1. aqueous oxidation of the Si-H bond of Si-H on the dimer of a nine-atom cage cut from Si(100) and capped with H (a cluster model of silicon) by peracetic acid with HF, 3 extra explicit water molecules, etchant 1 M with components pre-complexed, non-lowest alternative, multi-step oxidation: r2SCAN-D4/SMD//B3LYP-D4 (remark: this method missed its lab check) Gibbs free energy barrier at 25 °C (largest rise from the reactants or any preceding minimum) 105.9 kJ/mol
2. the aqueous cleavage of the Al-P bond of AlCl2(H2O)-PH2 (a cluster model of AlP) by OH⁻, 3 further explicit waters, etchant at 1 mol/L, hydrolysis: r2SCAN-D4/SMD//B3LYP-D4 (remark: this method missed its lab check; a lower path may exist; the metal has fewer neighbors than in many solids, so may react far more easily than its film; the metal may hold too few waters; ωB97M-V's barriers on metals are below measured ones) Gibbs free energy barrier at 25 °C (largest rise from the reactants or any preceding minimum) 44.2 kJ/mol, log10(k_Eyring/s⁻¹) per bond at 25 °C with 1 mol/L etchant 5.1
3. Si–N bond cleavage by aqueous H2PO4⁻ in the silicon nitride cluster model Si(NH2)2(OH)-N(SiH3)2, 3 additional explicit H₂O, etchant at 1 mol L⁻¹, alternative pathway (associative) rather than the lowest found: LC-ωPBE-D3(BJ)/SMD//B3LYP-D4 (remark: this method missed its lab check; ωB97M-V's Si-N barriers are far below those from measured etch rates) Gibbs free energy barrier at 25 °C (largest rise from the reactants or any preceding minimum) 30.4 kJ/mol
4. the aqueous cleavage of the Si-O bond of Si(OH)F2-OH by water (helped by H3PO4), 3 further explicit waters, etchant at 1 mol/L, associative path: ωB97M-V/SMD//B3LYP-D4 (remark: this method missed its lab check) Gibbs free energy barrier at 25 °C (largest rise from the reactants or any preceding minimum) 39.9 kJ/mol, log10(k_Eyring/s⁻¹) per bond at 25 °C with 1 mol/L etchant 5.8, log10 of the dilute-limit bimolecular TST rate constant per bond in M⁻¹ s⁻¹ at 25 °C 5.8